We ran r²SCAN on FMoO4Sc [C2/m] and found that its distance to the next valence band is 0.00 eV. When FRhSe [C2/m] is calculated with r2SCAN+rVV10, the mean Bader basin volume (Rh) is 15.3 Å³, the mean Bader basin volume (Se) is 22.2 Å³ and the mean Bader basin volume (F) is 12.6 Å³.